AsS<sub>2</sub>Sc<sub>3</sub> (space group No. 12)
functional: DFT-r2SCAN
bulk modulus K: 99 GPa

AgAl<sub>3</sub>NiPt (space group No. 156)
functional: PET-OMat-S (machine-learned potential)
bulk modulus K: 120 GPa